{"compound": "ZrPtAl2", "space_group": "Cmcm", "method": "DFT (r2SCAN)", "field gradient Vzz (Pt) [×10²¹ V/m²]": 18.6, "field gradient's asymmetry (Pt)": 0.18}
{"compound": "SrPtSi2", "space_group": "R-3m", "method": "DFT (r2SCAN)", "field gradient Vzz (Pt) [×10²¹ V/m²]": 22.2, "field gradient's asymmetry (Pt)": 0.00}
{"compound": "Pt4B", "space_group": "I41/amd", "method": "DFT (r2SCAN)", "field gradient Vzz (Pt) [×10²¹ V/m²]": 7.05, "field gradient's asymmetry (Pt)": 0.86}
{"compound": "Hg2Zn2OF6", "space_group": "Fd-3m", "method": "DFT (r2SCAN)", "field gradient Vzz (Hg) [×10²¹ V/m²]": -27.5, "field gradient's asymmetry (Hg)": 0.00, "quadrupole coupling size (Hg) [MHz]": 258, "highest NQR line (Hg) [MHz]": 129}
{"compound": "Ni3AuGa2", "space_group": "P4/mmm", "method": "DFT (r2SCAN)", "field gradient Vzz (Au) [×10²¹ V/m²]": 1.79, "field gradient's asymmetry (Au)": 0.00, "quadrupole coupling size (Au) [MHz]": 23.6, "highest NQR line (Au) [MHz]": 11.8}
{"compound": "AgIrO3", "space_group": "P-1", "method": "DFT (r2SCAN)", "field gradient Vzz (Ir) [×10²¹ V/m²]": -5.23, "field gradient's asymmetry (Ir)": 0.08, "quadrupole coupling size (Ir) [MHz]": 103, "highest NQR line (Ir) [MHz]": 51.6}
{"compound": "Pd2Pt2Cu", "space_group": "Immm", "method": "DFT (r2SCAN)", "field gradient Vzz (Pt) [×10²¹ V/m²]": -2.90, "field gradient's asymmetry (Pt)": 0.04}
{"compound": "Rb4IrO6", "space_group": "R-3c", "method": "DFT (r2SCAN)", "field gradient Vzz (Ir) [×10²¹ V/m²]": 22.7, "field gradient's asymmetry (Ir)": 0.16, "quadrupole coupling size (Ir) [MHz]": 448, "highest NQR line (Ir) [MHz]": 225}
{"compound": "CaMgPtSn", "space_group": "Cmc21", "method": "DFT (r2SCAN)", "field gradient Vzz (Pt) [×10²¹ V/m²]": 26.8, "field gradient's asymmetry (Pt)": 0.04}
{"compound": "ScIr4B", "space_group": "P6/mmm", "method": "DFT (r2SCAN)", "field gradient Vzz (B) [×10²¹ V/m²]": -0.51, "quadrupole coupling size (B) [MHz]": 0.499, "highest NQR line (B) [MHz]": 0.250}
{"compound": "La8Rh2IrPt", "space_group": "P2/m", "method": "DFT (r2SCAN)", "field gradient Vzz (Pt) [×10²¹ V/m²]": -23.8, "field gradient's asymmetry (Pt)": 0.76}
{"compound": "Ag2PbHgCl6", "space_group": "R3", "method": "r2SCAN+rVV10", "field gradient Vzz (Hg) [×10²¹ V/m²]": 3.12, "field gradient's asymmetry (Hg)": 0.00, "quadrupole coupling size (Hg) [MHz]": 29.2, "highest NQR line (Hg) [MHz]": 14.6}
{"compound": "LaIrGe2", "space_group": "Immm", "method": "DFT (r2SCAN)", "field gradient Vzz (Ir) [×10²¹ V/m²]": -16.5, "field gradient's asymmetry (Ir)": 0.93, "quadrupole coupling size (Ir) [MHz]": 325, "highest NQR line (Ir) [MHz]": 184}
{"compound": "BiIrO4", "space_group": "P21/c", "method": "DFT (r2SCAN)", "field gradient Vzz (Ir) [×10²¹ V/m²]": -9.65, "field gradient's asymmetry (Ir)": 0.83}
{"compound": "Ni2AuSn", "space_group": "Pmmn", "method": "DFT (r2SCAN)", "field gradient Vzz (Au) [×10²¹ V/m²]": 1.56, "field gradient's asymmetry (Au)": 0.29}
{"compound": "Rb3AuBi2", "space_group": "C2/c", "method": "r2SCAN+rVV10", "field gradient Vzz (Au) [×10²¹ V/m²]": -49.1, "field gradient's asymmetry (Au)": 0.24, "quadrupole coupling size (Au) [MHz]": 650, "highest NQR line (Au) [MHz]": 328}
{"compound": "FeRh6Ir", "space_group": "P4/mmm", "method": "DFT (r2SCAN)", "field gradient Vzz (Ir) [×10²¹ V/m²]": 5.74, "field gradient's asymmetry (Ir)": 0.00, "quadrupole coupling size (Ir) [MHz]": 113, "highest NQR line (Ir) [MHz]": 56.6}
{"compound": "LiAcPt2Ge2", "space_group": "P-3m1", "method": "DFT (r2SCAN)", "field gradient Vzz (Pt) [×10²¹ V/m²]": 12.1, "field gradient's asymmetry (Pt)": 0.00}
{"compound": "Y2NbPt3Ge4", "space_group": "P-4m2", "method": "DFT (r2SCAN)", "field gradient Vzz (Nb) [×10²¹ V/m²]": -0.48, "quadrupole coupling size (Nb) [MHz]": 3.74, "highest NQR line (Nb) [MHz]": 0.624}
{"compound": "ZrNiPtZn", "space_group": "I-4m2", "method": "DFT (r2SCAN)", "field gradient Vzz (Pt) [×10²¹ V/m²]": -11.9, "field gradient's asymmetry (Pt)": 0.00}
{"compound": "La4IrS3", "space_group": "I4/mmm", "method": "r2SCAN+rVV10", "field gradient Vzz (Ir) [×10²¹ V/m²]": 45.8, "field gradient's asymmetry (Ir)": 0.00, "quadrupole coupling size (Ir) [MHz]": 903, "highest NQR line (Ir) [MHz]": 452}
{"compound": "LaPt4Sn2", "space_group": "I4/mcm", "method": "DFT (r2SCAN)", "field gradient Vzz (Pt) [×10²¹ V/m²]": -11.4, "field gradient's asymmetry (Pt)": 0.99}
{"compound": "Na2HgPb", "space_group": "Cmcm", "method": "DFT (r2SCAN)", "field gradient Vzz (Hg) [×10²¹ V/m²]": -41.9, "field gradient's asymmetry (Hg)": 0.28}
{"compound": "TiIrGa2", "space_group": "Cmcm", "method": "DFT (r2SCAN)", "field gradient Vzz (Ir) [×10²¹ V/m²]": 14.5, "field gradient's asymmetry (Ir)": 0.37}
{"compound": "Mg5Pt", "space_group": "Cmcm", "method": "DFT (r2SCAN)", "field gradient Vzz (Pt) [×10²¹ V/m²]": -11.6, "field gradient's asymmetry (Pt)": 0.74}
{"compound": "Zr2TaPt", "space_group": "P4/mmm", "method": "DFT (r2SCAN)", "field gradient Vzz (Pt) [×10²¹ V/m²]": -28.6, "field gradient's asymmetry (Pt)": 0.00}
{"compound": "Y2RuPtAl4", "space_group": "Amm2", "method": "DFT (r2SCAN)", "field gradient Vzz (Pt) [×10²¹ V/m²]": 12.5, "field gradient's asymmetry (Pt)": 0.94}
{"compound": "ordered Mg0.5Hg0.5Se", "space_group": "Pmn21", "method": "r2SCAN+rVV10", "field gradient Vzz (Hg) [×10²¹ V/m²]": -1.34, "field gradient's asymmetry (Hg)": 0.99}
{"compound": "AuInSn2", "space_group": "Cmcm", "method": "DFT (r2SCAN)", "field gradient Vzz (Au) [×10²¹ V/m²]": 3.22, "field gradient's asymmetry (Au)": 0.02, "quadrupole coupling size (Au) [MHz]": 42.6, "highest NQR line (Au) [MHz]": 21.3}
{"compound": "PtGa2Al", "space_group": "Cmcm", "method": "DFT (r2SCAN)", "field gradient Vzz (Pt) [×10²¹ V/m²]": 13.1, "field gradient's asymmetry (Pt)": 0.33}
{"compound": "Y2ScIr2", "space_group": "P4/mbm", "method": "DFT (r2SCAN)", "field gradient Vzz (Ir) [×10²¹ V/m²]": -16.3, "field gradient's asymmetry (Ir)": 0.19, "quadrupole coupling size (Ir) [MHz]": 322, "highest NQR line (Ir) [MHz]": 162}
{"compound": "Pd3Au3InAl2", "space_group": "P-62m", "method": "DFT (r2SCAN)", "field gradient Vzz (Au) [×10²¹ V/m²]": 1.27, "field gradient's asymmetry (Au)": 0.86}